Computed values

Q: What does r2SCAN+rVV10 give for Al₁₇.₂Hf₇.₁La₆.₇Zr₆.₃O₆₂.₇ glass (remark: a learned potential made the glass)?
A: The mass density (ρ) is 5.571 g/cm3, the Young's modulus is 115.683 GPa, the average cation coordination number is 5.652, the mean nearest-neighbour bond distance is 2.096 Å and the formation energy is -3.514 eV atom⁻¹.